[r2SCAN+rVV10] pristine Cu(111), full inhibitor layer of hexafluoroacetylacetone (enol) (bound by Hhfac → C5HO2F6* + ½ H2), surface cell area 1.48 nm², 2.7 molecules nm⁻²: mean O–Cu bond distance between adsorbate and surface = 2.11 Å, mean q_B of the largest adsorbed fragment of each molecule = -0.85 e, dipole moment change per cell with respect to the uninhibited surface (positive end outward = positive) = 0.16 e Å